Hf5WZn2 [I4/mmm, #139] was studied in PBEsol (remark: doubtful: it relaxed to a cell whose proportions differ from the given one's by over 8%; without LO-TO splitting), where its top optical phonon equals 169 cm-1. Within WC, Pb3MoO6 [C2/m, #12] (-2% biaxial strain in the (001) plane) is found to have a mean electron mass of 0.64 m_e. Within rev-vdW-DF2, HfSn4S4Se6 [P3m1, #156] (+1% biaxial strain in the (0001) plane) is found to have a volume of 25.0 Å³/atom. Within HSE06, Ir3Zn4 [R-3m] is found to have a bulk modulus of 171 GPa. LiYbAg2Sb2 [P-3m1, #164] (-3% biaxial strain in the (0001) plane) was studied in r2SCAN, where its strain normal to the (0001) plane equals 2.921 %. Within GLLB-SC, cotunnite-type CdF2 is found to have a calculated band gap of 5.96 eV. Experiment gives CdF2 (cubic fluorite, Fm-3m) a band gap of 8.0 eV. Within r2SCAN0, Zn2OCl2 [Fddd, #70] (+0.5% uniaxial strain along [001]) is found to have a calculated smallest direct gap of 5.070 eV. VRuCoAg [Pmmm] was studied in LDA, where its net moment equals 0.20 μB/atom. Within r2SCAN, AgCo3CuAl3 [P4mm, #99] is found to have a density of states within about 0.2 eV of the Fermi level of 0.429 states/eV per atom, a spin polarisation near the Fermi level of -42.63 % and a largest spin moment on one atom of 1.927 μB. defect chalcopyrite MnGa2Se4 (spins up-up-down-down) was studied in r2SCAN, where its net moment equals 0.00 μB/atom. Within rev-vdW-DF2, AgC4N3 [Ima2, #46] (at 4 GPa) is found to have a volume of 13.3 Å³/atom. AgHg2GaSe2S2 [P1, #1] (on the lattice of AgHg2InSe2S2) was studied in r2SCAN, where its mean distance to the nearest neighbour equals 2.474 Å and its mean distance from the Ga site to its 4 nearest neighbours equals 2.396 Å.